* Zn2OSe (I-42d): an optimally tuned hybrid with spin-orbit coupling calculated band gap 2.43 eV
* rhombohedral Cs4CaI6 (R-3c, rhombohedral): HSE06 calculated band gap 4.90 eV
* monoclinic KNiCr4S8 (C2/m, monoclinic): r²SCAN density 3.68 g/cm³, energy above competing phases 26 meV/atom, cohesive energy 4.09 eV/atom, states at Fermi level 0.15 per eV per atom
* orthorhombic Ac3Sb2N (Pnma, orthorhombic): r²SCAN+rVV10 shear modulus 29 GPa, Young's modulus 74 GPa
* hexagonal CuW2N3 (P-6m2, hexagonal), rich: N: r²SCAN surface energy of the lowest termination of the easiest face at the N-rich limit 2.08 J/m², work function of the lowest termination of the easiest face at the N-rich limit 7.28 eV
* monoclinic LiVO3·H2O (P2_1/m, monoclinic): r²SCAN+rVV10 volume 8.9 Å³ per atom
* 1T-NbTe2: r²SCAN+D4 density 6.98 g/cm³, energy above competing phases 31 meV/atom, states at Fermi level 0.56 per eV per atom [measured: NbTe2 (C2/m): density = 7.6 g/cm³]
* tetragonal Ba2SrNdRu2Ta2O12 (P4_2/nnm, tetragonal): r²SCAN (remark: 4f levels left out) calculated band gap 0.00 eV
* (01-18)-oriented rhombohedral Zr4C2ON surface (R-3m, rhombohedral): r²SCAN surface energy 1.62 J/m²
* tetragonal BaPdSnS4 (I4/mcm, tetragonal): r²SCAN formation energy -1.09 eV per atom
* rock-salt CdS (Fm-3m): QSGW with the vertex band gap by QSGW with the vertex 1.58 eV, least direct gap by QSGW with the vertex 2.89 eV [measured: CdS (P63mc): band gap = 2.42 eV (bulk); CdS (hexagonal (greenockite)): band gap = 2.42 eV (direct)]
* cubic Ca3MgO4 (I-43m, cubic): HSE06 calculated least direct gap 5.64 eV
* hexagonal Mg2SeS (P-6m2, hexagonal): the study of doping limits (r²SCAN+rVV10, against HSE06's band edges) p-type doping limit above the valence-band top -0.33 eV, n-type doping limit below the conduction-band bottom 0.67 eV
* Cs2LuMg2ScSe6 (P21/c): r²SCAN+rVV10 formation energy -1.76 eV per atom
* (010)-oriented orthorhombic Ti2AuB surface (Cmcm, orthorhombic): r²SCAN (remark: on (010), next to Au) barrier to splitting gaseous H2O in r2SCAN 0.94 eV, barrier to splitting adsorbed H2O in r2SCAN 1.22 eV, transition-state energy for splitting H2O in r2SCAN 0.94 eV, energy of H2O's fragments side by side in r2SCAN 0.39 eV
* rhombohedral RhBO3 (R-3c, rhombohedral), start: r²SCAN: G₀W₀@r²SCAN least direct gap by G0W0 from r2SCAN 2.69 eV, excess of the least direct gap over the band gap by G0W0 from r2SCAN 0.03 eV
* (0001)-oriented hexagonal KSnP surface (P6_3mc, hexagonal): r²SCAN (remark: may be polar) surface energy 0.42 J/m²
* V3S4 (P1): r²SCAN density 3.72 g/cm³, energy above competing phases 80 meV/atom, cohesive energy 4.91 eV/atom, states at Fermi level 0.20 per eV per atom
* cubic SnGe19Si12 (I-43m, cubic): r²SCAN static permittivity that screens a point charge 14.0
* rhombohedral CaMgO2 (R-3m, rhombohedral): r²SCAN volume 11.4 Å³ per atom
* hexagonal Hf7Al3B20 (P6/mmm, hexagonal): PBEsol density 9.12 g/cm³, energy above competing phases 54 meV/atom, states at Fermi level 0.14 per eV per atom
* Sc2AlSi2 (P4/mbm), (221) surface: r²SCAN surface energy 1.45 J/m²
* RbNb4O10 (P21/c): r²SCAN volume 17.0 Å³ per atom
* Rb2Pb2Ti2O7 (P-3m1): r²SCAN bulk modulus 37 GPa